reaction Ti(N(CH3)2)2(NH2)Cl2* → Ti(N(CH3)2)2(NH)Cl2* + H* on N/Ti-terminated TiN(100) | rev-vdW-DF2 | dTS(N-H), breaking bond 1.41 Å | ν‡ (magnitude of the imaginary frequency, fixed slab) 1386 cm⁻¹ | total net Bader charge of the adsorbed species in the TS geometry -1.00 e | ΔZPE‡ (forward) -0.16 eV
reaction Ta((CH3)3CN)(N(CH3)2)(NH)* → Ta((CH3)3CN)(HN(CH3)2)N* on N-terminated ε-TaN(10-11) | rev-vdW-DF2 | dTS(N-H), breaking bond 1.28 Å | length of the forming N-H bond in the transition state 1.35 Å | ν‡ (magnitude of the imaginary frequency, fixed slab) 1324 cm⁻¹ | total net Bader charge of the adsorbed species in the TS geometry -0.43 e | ΔZPE‡ (forward) -0.10 eV
surface reaction HN(CH3)2_ads → N(CH3)2_ads + H_ads on single-crystal Mo(110) | rev-vdW-DF2 | dTS(N-H), breaking bond 1.37 Å | ν‡ (magnitude of the imaginary frequency, fixed slab) 1252 cm⁻¹ | total net Bader charge of the adsorbed species in the TS geometry -0.35 e | ΔZPE‡ (forward) -0.22 eV
the reaction NH3* → NH2* + H* on Ru(0001) precovered with 2.0 CH2CHCHCH2 per nm², 1.02 nm² cell | rev-vdW-DF2 | dTS(N-H), breaking bond 1.53 Å | ν‡ (magnitude of the imaginary frequency, fixed slab) 1079 cm⁻¹ | total net Bader charge of the adsorbed species in the TS geometry -0.31 e | ΔZPE‡ (forward) -0.26 eV
formation of MoNF4* and H* from Mo(NH)F4* on the Mo/N-terminated β-Mo2N(001) slab | rev-vdW-DF2 | dTS(N-H), breaking bond 1.43 Å | ν‡ (magnitude of the imaginary frequency, fixed slab) 1365 cm⁻¹ | total net Bader charge of the adsorbed species in the TS geometry -1.65 e | ΔZPE‡ (forward) -0.18 eV
surface reaction CH3NH2_ads → CH3NH_ads + H_ads on single-crystal Ir(111) | rev-vdW-DF2 | dTS(N-H), breaking bond 1.63 Å | ν‡ (magnitude of the imaginary frequency, fixed slab) 912 cm⁻¹ | total net Bader charge of the adsorbed species in the TS geometry -0.04 e | ΔZPE‡ (forward) -0.25 eV
Langmuir–Hinshelwood step acac(a) + N2H4(a) → Hacac(a) + NH2NH(a) over Cu(111), Hacac: acetylacetone (enol), acac: acetylacetonate | rev-vdW-DF2 | dTS(N-H), breaking bond 1.96 Å | length of the forming O-H bond in the transition state 1.01 Å | ν‡ (magnitude of the imaginary frequency, fixed slab) 102 cm⁻¹ | total net Bader charge of the adsorbed species in the TS geometry -0.41 e | ΔZPE‡ (forward) -0.04 eV
reaction NH* + O* → OH* + N* on Ni/Si-terminated NiSi(010) (axes b < a < c) | rev-vdW-DF2 | dTS(N-H), breaking bond 1.35 Å | length of the forming H-O bond in the transition state 1.24 Å | ν‡ (magnitude of the imaginary frequency, fixed slab) 1483 cm⁻¹ | total net Bader charge of the adsorbed species in the TS geometry -2.78 e | ΔZPE‡ (forward) -0.14 eV
the reaction dmap* + NH3* → Hdmap* + NH2* on Ni(111), Hdmap: 1-dimethylamino-2-propanol, dmap: 1-dimethylamino-2-propoxide | rev-vdW-DF2 | dTS(N-H), breaking bond 1.57 Å | length of the forming O-H bond in the transition state 1.06 Å | ν‡ (magnitude of the imaginary frequency, fixed slab) 163 cm⁻¹ | total net Bader charge of the adsorbed species in the TS geometry -0.41 e | ΔZPE‡ (forward) -0.11 eV
the reaction HN(CH3)2* → N(CH3)2* + H* on Hf/N-terminated HfN(100) | rev-vdW-DF2 (remark: the program warned about an electronic state) | dTS(N-H), breaking bond 1.51 Å | ν‡ (magnitude of the imaginary frequency, fixed slab) 1359 cm⁻¹ | total net Bader charge of the adsorbed species in the TS geometry -0.65 e | ΔZPE‡ (forward) -0.25 eV
conversion of adsorbed NH2 and adsorbed oxygen into adsorbed NH and adsorbed OH on Al/Rh-terminated RhAl(110) | rev-vdW-DF2 | dTS(N-H), breaking bond 1.33 Å | length of the forming H-O bond in the transition state 1.20 Å | ν‡ (magnitude of the imaginary frequency, fixed slab) 1220 cm⁻¹ | total net Bader charge of the adsorbed species in the TS geometry -1.82 e | ΔZPE‡ (forward) -0.14 eV
NH3* dissociation to NH2* and H* on the Rh(111) surface at a Cp precoverage of 1.9 nm⁻², supercell area of 1.57 nm² | rev-vdW-DF2 | dTS(N-H), breaking bond 1.66 Å | ν‡ (magnitude of the imaginary frequency, fixed slab) 908 cm⁻¹ | total net Bader charge of the adsorbed species in the TS geometry -0.21 e | ΔZPE‡ (forward) -0.27 eV